First-principles data

YSiTe₃ (P-31m, No. 162), neutral tellurium-site vacancy / HSE06+D3 / change of the net moment by a vacancy: 0.00 μB
Ag5Ga6O12 (I-4), neutral O vacancy / DFT (r2SCAN) / change of the net moment by a vacancy: -1.66 μB
Zr7AgGa2 (P4/mmm), neutral Ga vacancy / DFT (r2SCAN) / change of the net moment by a vacancy: 0.00 μB
Mn2NiAl (F-43m), neutral Mn vacancy / DFT (r2SCAN) / change of the net moment by a vacancy: 3.54 μB
Sr10As2Se7 (P-1), neutral Se vacancy / DFT (r2SCAN) / change of the net moment by a vacancy: 0.00 μB
Ba₅Bi₂Te₂ (R3, No. 146), neutral tellurium-site vacancy / r²SCAN+rVV10 / change of the net moment by a vacancy: 0.00 μB
Mg₃VS₄ (R-3m, No. 166), neutral vanadium-site vacancy / r²SCAN+rVV10 / change of the net moment by a vacancy: 1.9 μB
AgScSnSe₄ (Imma, No. 74), neutral silver-site vacancy / DFT (r2SCAN) / change of the net moment by a vacancy: 0.00 μB
NaSr4SnSe2S2 (Pmmn), neutral Se vacancy / DFT (r2SCAN) / change of the net moment by a vacancy: 0.02 μB
AgIn₃Se₅ (Cm, No. 8), neutral silver-site vacancy / r²SCAN+rVV10 / change of the net moment by a vacancy: 0.00 μB
Ti₃B₈O₆N₈ (P-1, No. 2), neutral nitrogen-site vacancy / DFT (r2SCAN) / change of the net moment by a vacancy: 1 μB
Ra₂MgMoO₆ (Fm-3m, No. 225), neutral oxygen-site vacancy / DFT (r2SCAN) (remark: unsure) / change of the net moment by a vacancy: 0.00 μB
Fe₃NiAl₄ (P4/mmm, No. 123), neutral iron-site vacancy / DFT (r2SCAN) / change of the net moment by a vacancy: -2.83 μB
Ir₂Ga (Pm, No. 6), neutral iridium-site vacancy / DFT (r2SCAN) / change of the net moment by a vacancy: 0.00 μB
Cu13Ta3Nb9O36 (P1), neutral O vacancy / DFT (r2SCAN) / change of the net moment by a vacancy: 0.47 μB
Ba₂ThZrO₆ (P2₁/c, No. 14), neutral oxygen-site vacancy / hybrid DFT (HSE06) / change of the net moment by a vacancy: 0.00 μB
Ta₂₉AsN₅₀ (Cm, No. 8), neutral nitrogen-site vacancy / DFT (r2SCAN) / change of the net moment by a vacancy: 0.00 μB
Si₄₁C₃₉ (Cm, No. 8), neutral silicon-site vacancy / DFT (r2SCAN) / change of the net moment by a vacancy: 0.00 μB
CsAlO(TeO₃) (Cmc2₁, No. 36), neutral oxygen-site vacancy / DFT (r2SCAN) / change of the net moment by a vacancy: 0.00 μB
La₂IrSi₃ (P6/mmm, No. 191), neutral lanthanum-site vacancy / r²SCAN+rVV10 / change of the net moment by a vacancy: 0.00 μB
Ti₈CN₄ (P-4m2, No. 115), neutral nitrogen-site vacancy / DFT (r2SCAN) / change of the net moment by a vacancy: 0.00 μB
SrLaO₂(O₂) (Cm, No. 8), neutral strontium-site vacancy / DFT (r2SCAN) / change of the net moment by a vacancy: 0.00 μB
Sc₂Cu₂Ag (I4/mmm, No. 139), neutral copper-site vacancy / DFT (r2SCAN) / change of the net moment by a vacancy: 0.00 μB
Ti₂IrO₆ (P4₂/mnm, No. 136), neutral oxygen-site vacancy / DFT-PBEsol / change of the net moment by a vacancy: 0.77 μB